crystal  symmetry  theory  bulk modulus [GPa]
nickel(II) tellurite (NiTeO₃)  #173  r²SCAN+U  53
CoSrGe₃  #107  r²SCAN  87
BiBaCsTeO₆  #216  r²SCAN  124
Zn₂Na₃SbO₆  #12  r²SCAN  113
Au₂₄Cu₅K₇  #71  r²SCAN  76
Ta2MoO6  P-31m  r²SCAN+U  192
GeMo₇Si₁₆O₄₈  #3  r²SCAN+U  122
Ti2ReCoNiGa  P3m1  r²SCAN  193
PbHg10TcTe4S8  P1  r²SCAN+rVV10  39
Ni₈H₇  #225  r²SCAN  219
Ni₃Mg₂Li  #194  r²SCAN  97
Y2AlN3  Pnma  r²SCAN  135
Ir₃Au₅Te₆  #63  r²SCAN  96
Rb₂B₃C₂₂  #65  r²SCAN  88
SnAuPt₅Ni₂₆Ge₃₀B  #6  r²SCAN  147
Cu2Ge3O8  C2/m  r²SCAN+U+rVV10  172
Zn₅Ag₇La  #44  r²SCAN  93
Bi₂TlTe₄  #166  r²SCAN+rVV10  34
Lu₂Ca₃O₆  #12  r²SCAN  109
LiMgOF  P4/mmm  r²SCAN  122
C15 Co₂Ta  #227  r²SCAN  228
Cu3Sc2IrO6  C2/m  r²SCAN+U  154
Sc₃₅BaAs₂₅S₁₀  #25  r²SCAN  89
La₂Po₂O  #72  r²SCAN  54